Calculated properties

* F⁻ formation from gaseous HfOF2 by electron-induced ion-pair dissociation, leaving HfOF⁺: r2SCAN-D4//ωB97X-D3(BJ) (remark: not checked against measurements) thermochemical threshold at 0 K 10.85 eV
* gaseous SnFBr, name: bromofluorotin: binary-encounter-Bethe (BEB) theory on Hartree-Fock orbitals with an ωB97M-V threshold (remark: not checked against measurements) maximum total electron-impact ionization cross section 8.45 Å², electron kinetic energy at the ionisation cross-section peak (E_peak) 66 eV
* TiAl [P4/mmm], N migration by the interstitial mechanism, in the fastest direction, within the (001) plane: r2SCAN+rVV10 + harmonic transition-state theory on rescaled r2SCAN geometries and vibrations (remark: not checked against measurements; run without spin, though r2SCAN would give the crystal moments; reaching this path from the most stable site may cost more) log10 of the diffusion coefficient in m²/s at 100 °C -35.7, log10 of the diffusion coefficient in m²/s at 400 °C -22.6, log10 of the diffusion coefficient in m²/s at 800 °C -16.5, activation energy for diffusion from the Arrhenius slope at 400 °C 2.18 eV, log₁₀ of the diffusivity prefactor in m²/s at 400 °C -6.2
* monoclinic gallium oxide, Al_Ga-V_Ga, charge -3, on the Ga site with 4 O at 1.84 to 1.87 Å, atom: O with 1 Al at 1.87 Å and 2 Ga at 1.91 Å, 1.8 Å from the defect: PBEsol ΔSCF on r2SCAN geometries (remark: such values missed their lab check) oxygen 1s core-electron binding energy minus its value at the same site in the defect-free lattice -1.80 eV, O 1s XPS chemical shift vs. the mean of all oxygen sites in the defect-free crystal -2.02 eV
* amorphous InGaZnO4 quenched at 3 K/ps, O atom (bonded to 2 Ga and 1 Zn; 3.22 Å from the defect) at interstitial H (charge -1; as a hydroxyl; nearest metals Ga at 2.4 Å, Zn at 2.6 Å, Ga at 2.6 Å, In at 2.7 Å and In at 2.9 Å): LAK on r2SCAN geometries (remark: such values missed their lab check; a learned potential made the glass; metals trap two of the electrons, and in HSE06 such forms are almost never as stable as charge +1; includes a lasting rearrangement of the glass) ¹⁷O quadrupole coupling constant (C_Q) 4.85 MHz
* amorphous In-Ga-Zn oxide (In:Ga:Zn = 2:1:1), O vacancy holding one H (charge 0; as H on metal; the missing O was bonded to 1 In, 1 Ga and 1 Zn; nearest metals Zn at 2.0 Å, Ga at 2.2 Å, In at 2.2 Å, Ga at 3.0 Å and Zn at 3.5 Å): HSE06 on r2SCAN geometries (remark: not checked against measurements; a learned potential made the glass; the structure isn't a minimum in HSE06; it may ionize in a larger cell; this form is never the stable one in HSE06) standard deviation of the full EPR spectrum due to In, Ga and H hyperfine splittings 116.6 mT, standard deviation of the full EPR spectrum due to In, Ga and H hyperfine splittings excluding the largest-contributing nucleus 18.4 mT, spin participation number divided by the number of atoms in the cell (N ≈ 170) 0.028
* diamond cubic silicon, Mn_i defect, charge 0, spin 3/2, about C3v symmetry, nucleus: Si with 4 Si at 2.36 to 2.42 Å and 1 Mn at 2.70 Å, 2.7 Å from the atom with the most spin, mean of 3 alike: PBEsol on HSE06 geometries local spin population from Voronoi analysis 0.018 electrons
* amorphous In-Ga-Zn oxide (In:Ga:Zn = 4:1:1), Ga atom (neighbours O at 1.87, 1.92, 1.93, 1.93 and 2.00 Å; nearest metal In at 2.96 Å), defect-free, quenched sample 3: LAK ΔSCF on r2SCAN geometries (remark: not checked against measurements; a learned potential made the glass) Ga 2p core-level shift (CLS) from the mean Ga binding energy in the pristine film -0.09 eV
* a-SiO2 (4.1 OH/nm²), FC6H4NH2 adsorbed, 1.45 nm² supercell: optB88-vdW//r2SCAN+rVV10 (remark: not checked against measurements; one patch of a glass that a learned potential made; the slab has a lower form) adsorption energy for molecular (undissociated) adsorption, negative if favorable -1.34 eV
* surface reaction MoO2Cl2_ads → MoOCl2_ads + O_ads on Mo(110) with 7.1 × 10¹⁴ cm⁻² of preadsorbed NH, surface cell area 1.12 nm²: harmonic transition-state theory on RPBE//rev-vdW-DF2 (remark: the layer rearranges into a higher form than its reference, and a lower one may exist; an adsorbed state may be short-lived; it may split as it lands; the layer has a lower arrangement that the search missed; the search may have missed a lower arrangement of the layer; may be too fast, as any rise to the separated fragments isn't counted) base-10 logarithm of the forward reaction rate constant in s⁻¹ at 200 °C 8.6, base-10 logarithm of the forward reaction rate constant in s⁻¹ at 300 °C 9.3, base-10 logarithm of the forward reaction rate constant in s⁻¹ at 400 °C 9.8
* a-InGaZnO (In:Ga:Zn = 2:3:1), In atom (neighbours O at 2.06, 2.09, 2.10, 2.32 and 2.41 Å; nearest metal Ga at 3.03 Å; 2.15 Å from the defect) at an O vacancy (charge +1; the missing O was bonded to 3 In; nearest metals In at 2.0 Å, In at 2.1 Å, In at 2.5 Å, Zn at 3.4 Å and Ga at 3.5 Å): LAK on r2SCAN geometries (remark: a learned potential made the glass; this form is never the stable one in HSE06) integrated s spin density within the atom's PAW sphere 0.030 electrons, p-electron spin moment of the atom within its PAW sphere 0.024 electrons, d contribution to the atomic spin moment inside the PAW sphere 0.010 electrons
* C [Fd-3m], Al on C's site: r2SCAN with HSE06 band edges (remark: such peaks were too low in GaN; this method missed its lab check on levels) E_em (radiative e⁻ capture, initial charge 0) 3.94 eV
* otherwise clean Si(001)-(2×1) with all first-layer atoms being Ge, reaction SiH3* → SiH2* + H* (decomposition of an adsorbed fragment; the group's H moves to a surface Ge atom that is three or more bonds from its site, and its Si atom bonds to a surface Ge atom that is two bonds from its site) at the two atoms of one dimer (Ge-SiH3 and Ge-H), 2.36 nm² surface cell: rev-vdW-DF2//r2SCAN+rVV10 (remark: not checked against measurements; a state with two lone dangling bonds may have a lower, spin-polarized form) ΔE_rxn 0.46 eV
* iridium (Ir) [#225], Zn substituting for Ir at the unstable stacking fault for 1/6[11-2] slip on (111): DFT-r2SCAN Bader charge of Zn at the site nearest the fault plane 0.68 e, nearest-neighbour distance of Zn at the site closest to the fault plane 2.675 Å, zinc Bader net charge away from the fault (bulk-like site) 0.70 e, distance between Zn and its closest neighboring atom, far from the fault 2.716 Å, relaxation volume Ω_rel in the bulk-like region distant from the fault -0.6 Å^3
* the reaction CCHCCHCHCHCO* → CHCHCHCCHC* + CO* on Rh(111): optB88-vdW//rev-vdW-DF2 (remark: the same calculation in rev-vdW-DF2 missed its lab check) transition-state energy relative to the adsorbed reactant 0.74 eV
* conversion of adsorbed Al(C2H5)3Cl and adsorbed CoCl into adsorbed Al(C2H5)2Cl and adsorbed Co(C2H5)Cl on Al/Co-terminated CoAl(110): optB88-vdW//rev-vdW-DF2 (remark: this method puts whole depositions too far uphill; the program warned about an electronic state) ΔE_r (each adsorbed species calculated separately) -0.50 eV